Computed values

| formula | symmetry | case | theory | remark | result |
|---|---|---|---|---|---|
| Nb2SnC | Cmcm, #63 | - | r2SCAN+D3(BJ)+SOC | - | mean density of states in a window of roughly ±0.4 eV centred on EF 0.459 states/eV per atom |
| Ba2Al (110) surface | C2/m, #12 | 8.8-Å-thick slab | HSE06 | - | mean density of states in a window of roughly ±0.2 eV centred on EF 0.904 states/eV per atom |
| MoNi4 | I4/m | - | r²SCAN | - | bulk modulus B0 249 GPa |
| MoCoGe | - | (001) thin film, around 14 Å in thickness, indices relative to the ordered structure's axes, outermost Mo exchanged for Hf | PBEsol | - | net magnetic moment μ 0.1 μ_B/atom |
| UPtSn (10-10) surface | P-62m, #189 | 12.6-Å-thick slab | PBEsol+D3(BJ)-ATM | - | net magnetic moment μ 0.9 μ_B/atom |
| SrCuCo2F8 | Cmmm | (010) surface, 7.2 Å film | PBEsol | - | maximum local spin moment 2.750 μ_B |
| Cu3In (0001) surface | P6_3/mmc, #194 | 8.6-Å-thick slab | PBEsol+D3(BJ) | doubtful: it includes the strain energy of another functional's geometry | specific surface energy 2.0 J/m² |
| Y3PdZn3Ge2 (10-10) surface | P-62m, #189 | 5.9-Å-thick slab | r2SCAN+D3(BJ) | - | mean density of states in a window of roughly ±0.2 eV centred on EF 0.584 states/eV per atom |
| Sr3PdGa3 | P-1, #2 | neutral Pd-site vacancy, 28-atom supercell, elemental reference states | PET-MAD-S 1.6 (machine-learned potential) | - | E_f 2.1 eV |
| Ge2BiSb3Se8 | Pm, #6 | - | HSE03 | - | calculated energy gap 0.3 eV |
| ZrNbO4 (110) surface | I4_1md, #109 | 9.6-Å-thick slab | HSE06 | - | ionization potential 4.1 eV |
| Rb2MgZn2Se4 | C2/m, #12 | - | r2SCAN+rVV10 | doubtful | hole conductivity effective mass (directional harmonic mean) 0.664 m0 |
| La2BiTe | I41/amd | (110) surface, 9.2 Å film | optPBE-vdW | - | calculated energy gap 0.0 eV |
| B20 NiSi | P2_13, #198 | Sn substitutional on Si, 1-in-16 replacement | HSE12 | - | mean density of states in a window of roughly ±0.4 eV centred on EF 0.227 states/eV per atom |
| Co3Ga2Al (110) surface | P4/mmm, #123 | 4.0-Å-thick slab | r2SCAN+rVV10 | - | calculated energy gap 0.0 eV |
| Bi3AsSe3 | P21/m | (010) surface, 4.2 Å film | r2SCAN+D4 | doubtful: it includes the strain energy of another functional's geometry | specific surface energy 0.3 J/m² |